Q: What does r2SCAN with HSE06 band edges give for lithium substituting for magnesium in geikielite (magnesium titanium trioxide)?
A: The number of singly occupied orbitals in the +1 charge state is 0.00, the number of singly occupied orbitals in the 0 charge state is 1 and the number of singly occupied orbitals in the -1 charge state is 0.00.

Task: estimate the r2SCAN with HSE06 band edges result for a vacant gallium site in silver gallium germanium sulfide (I-4) (remark: further charges may be stable).
Answer: number of singly occupied orbitals in the +1 charge state 0.00, number of singly occupied orbitals in the -1 charge state 0.00, number of singly occupied orbitals in the -2 charge state 1 and number of singly occupied orbitals in the -3 charge state 0.00

Q: What does r2SCAN with HSE06 band edges give for iron substituting for magnesium in MgPdPt2O6 (Cmmm)?
A: The number of singly occupied orbitals in the +1 charge state is 5 and the number of singly occupied orbitals in the 0 charge state is 4.

Task: estimate the r2SCAN with HSE06 band edges result for lithium substituting for magnesium in ilmenite magnesium metastannate.
Answer: number of singly occupied orbitals in the +1 charge state 0.00, number of singly occupied orbitals in the 0 charge state 1 and number of singly occupied orbitals in the -1 charge state 0.00